{"formula": "Sb in bcc Mo at the Σ = 3 symmetric tilt boundary, GB plane (111), rotation axis [1-10]", "case": "Γ = 1/0.69 atoms/nm²", "xc": "RPBE", "remark": "the same calculation in r2SCAN missed its lab check", "segregation energy from a substitutional site in bulk Mo (negative if bound) (most stable site) [eV]": -1.09}